Calculated properties

MACE-MPA-0 (machine-learned potential) predicts that ordered In$_{0.25}$Ga$_{0.5}$Al$_{0.25}$As (Pmm2, no. 25) has a frequency of the lowest Γ-point optical mode (negative values denote imaginary frequencies) of 56.31 1/cm. r2SCAN meta-GGA gives ordered Ba$_{0.5}$Sr$_{0.5}$SnN$_{2}$ (I-4, no. 82) (+1% uniaxial strain along [110]) a frequency of the lowest Γ-point optical mode (negative values denote imaginary frequencies) of 104.9 1/cm, a mean electronic dielectric constant ε$_{∞}$ of 6.073 and a long-wavelength index of refraction (isotropic average) of 2.464. DFT (PBEsol) predicts that WRu$_{2}$Ge (P4/mmm, no. 123) has a frequency of the lowest Γ-point optical mode (negative values denote imaginary frequencies) of 111.7 1/cm. r2SCAN meta-GGA gives ScSn (Cmcm, no. 63) a frequency of the lowest Γ-point optical mode (negative values denote imaginary frequencies) of 72.03 1/cm. DFT-LDA gives Hf$_{2}$Pb (I4/mmm, no. 139) a frequency of the lowest Γ-point optical mode (negative values denote imaginary frequencies) of 124.2 1/cm. r2SCAN meta-GGA predicts that In4NSbPAs (Cm) (+0.75% uniaxial strain along [010]) has a frequency of the lowest Γ-point optical mode (negative values denote imaginary frequencies) of 41.28 1/cm. SevenNet-0 (machine-learned potential) predicts that Ba$_{4}$Au (Pm-3m, no. 221) has a frequency of the lowest Γ-point optical mode (negative values denote imaginary frequencies) of 19.31 1/cm. DFT (PBEsol) predicts that CaCdO$_{2}$ (R-3m, no. 166) has a frequency of the lowest Γ-point optical mode (negative values denote imaginary frequencies) of 129.2 1/cm, a mean electronic dielectric constant ε$_{∞}$ of 4.769, a phonon thermal conductivity perpendicular to the c-axis at room temperature of 8.706 W m⁻¹ K⁻¹, a long-wavelength index of refraction (isotropic average) of 2.184 and a birefringence n$_{∥}$ − n$_{⊥}$ relative to the optic axis of -0.047. PET-OMAD-S (machine-learned potential) gives BaRh$_{2}$Sn (R-3m, no. 166) a frequency of the lowest Γ-point optical mode (negative values denote imaginary frequencies) of 63.84 1/cm. HSE06 hybrid DFT gives Fe2Co (I4/mmm) a frequency of the lowest Γ-point optical mode (negative values denote imaginary frequencies) of 251.0 1/cm. SevenNet-0 (machine-learned potential) predicts that LaFCl$_{2}$ (C2/c, no. 15) (on the lattice of TbFCl2) has a frequency of the lowest Γ-point optical mode (negative values denote imaginary frequencies) of 43.93 1/cm. HSE06 hybrid DFT predicts that CoAl4 (R-3m) has a frequency of the lowest Γ-point optical mode (negative values denote imaginary frequencies) of 96.20 1/cm. r2SCAN meta-GGA gives RbAgInF6 (C2) a frequency of the lowest Γ-point optical mode (negative values denote imaginary frequencies) of 56.19 1/cm. r2SCAN meta-GGA gives CdGa$_{4}$Sb$_{4}$Te (R3m, no. 160) a frequency of the lowest Γ-point optical mode (negative values denote imaginary frequencies) of 28.29 1/cm, an orientation-averaged phonon thermal conductivity at room temperature of 9.351 W m⁻¹ K⁻¹, a phonon thermal conductivity perpendicular to the c-axis at room temperature of 11.13 W m⁻¹ K⁻¹ and an average κ$_{L}$ at room temperature (isotopically pure) of 9.555 W m⁻¹ K⁻¹. HSE06 hybrid DFT gives Sr$_{2}$CuO$_{3}$ (Immm, no. 71) a frequency of the lowest Γ-point optical mode (negative values denote imaginary frequencies) of 117.0 1/cm. PET-MAD-S 1.6 (machine-learned potential) predicts that Ga4N3As (P3m1) has a frequency of the lowest Γ-point optical mode (negative values denote imaginary frequencies) of 66.51 1/cm. r2SCAN meta-GGA gives ordered LaW$_{2}$Si$_{0.5}$Ge$_{1.5}$C (I4mm, no. 107) a frequency of the lowest Γ-point optical mode (negative values denote imaginary frequencies) of 61.03 1/cm. HSE06 hybrid DFT predicts that TiNb4 (C2/m) has a frequency of the lowest Γ-point optical mode (negative values denote imaginary frequencies) of 76.73 1/cm. DFT-LDA gives chalcopyrite CuGaSe$_{2}$ (+2.25% biaxial strain in the (110) plane) a frequency of the lowest Γ-point optical mode (negative values denote imaginary frequencies) of 70.59 1/cm. r2SCAN meta-GGA predicts that ordered Ge$_{0.5}$Sn$_{0.5}$S$_{0.75}$Se$_{0.25}$ (R3m, no. 160) (remark: doubtful: it relaxed to a cell whose proportions differ from the given one's by over 8%) has a frequency of the lowest Γ-point optical mode (negative values denote imaginary frequencies) of 39.88 1/cm. r2SCAN meta-GGA gives Pb$_{3}$Sn$_{3}$S$_{2}$Se$_{4}$ (P-3m1, no. 164) (+2.25% uniaxial strain along [1-100], other dimensions held) a frequency of the lowest Γ-point optical mode (negative values denote imaginary frequencies) of -64.56 1/cm. HSE06 hybrid DFT gives GaCu3 (Pm-3m) a frequency of the lowest Γ-point optical mode (negative values denote imaginary frequencies) of 148.4 1/cm. r2SCAN meta-GGA gives RbO$_{2}$Cl (Cmcm, no. 63) (+5.4% shear strain between [001] and [100]) a frequency of the lowest Γ-point optical mode (negative values denote imaginary frequencies) of 21.69 1/cm, a mean electronic dielectric constant ε$_{∞}$ of 2.456 and a long-wavelength index of refraction (isotropic average) of 1.567. GFN1-xTB (tight binding) predicts that In$_{5}$GaP$_{5}$As (P3m1, no. 156) (+2% biaxial strain in the (11-20) plane) has a frequency of the lowest Γ-point optical mode (negative values denote imaginary frequencies) of 26.77 1/cm.